Calculated properties

## Fr2MnVS4 (space group C2/c)
DFT-HSE06 results
computed VBM–CBM gap: 1.95 eV

## BaSrPdAu (space group Amm2)
DFT-r2SCAN results
width of the hyperbolic frequency range: 0.00 eV
mean imaginary part of the interband dielectric function from 800 to 2500 nm: 17

## InAlS3 (space group Cmc21)
r²SCAN+rVV10 results
C11: 119 GPa
C12: 20.7 GPa
C13: 32.6 GPa
C22: 39.6 GPa
C23: 12.3 GPa
C33: 127 GPa

## LaGaSn2 (space group P4/mmm)
DFT-r2SCAN results
ħω_p: 5.52 eV
root-mean-square Fermi velocity: 8.83 ×10⁵ m/s
resistivity–mean free path product (ρλ): 15.1 ×10⁻¹⁶ Ω m²
lowest plasma frequency ωp: 4.48 eV
largest intraband plasma frequency: 5.97 eV
ρ × λ (best axis): 13.3 ×10⁻¹⁶ Ω m²